| Crystal | Space group | System | Theory | Remark | Result |
|---|---|---|---|---|---|
| β-ZrSi(100) slab | - | thickness t = 11.2 Å | r²SCAN+D3(BJ)-ATM | - | density of states within about 0.2 eV of the Fermi energy 0.602 states/eV per atom |
| Al$_6$NiFe$_5$(010) slab | #65 | thickness t = 12.1 Å | r2SCAN meta-GGA | - | density of states within about 0.2 eV of the Fermi energy 0.557 states/eV per atom; spin polarization P close to the Fermi level -12.45 %; largest atomic spin magnetic moment 2.479 Bohr magnetons |
| Sn$_4$Ir$_3$(10$\bar{1}$1) slab | #166 | thickness t = 7.1 Å | HSE06 hybrid DFT | doubtful | density of states within about 0.2 eV of the Fermi energy 0.346 states/eV per atom |
| NiPd$_2$Pt$_2$Fe$_5$(110) slab | #99 | thickness t = 5.6 Å | HSE12 | - | density of states within about 0.2 eV of the Fermi energy 0.227 states/eV per atom; largest atomic spin magnetic moment 3.628 Bohr magnetons |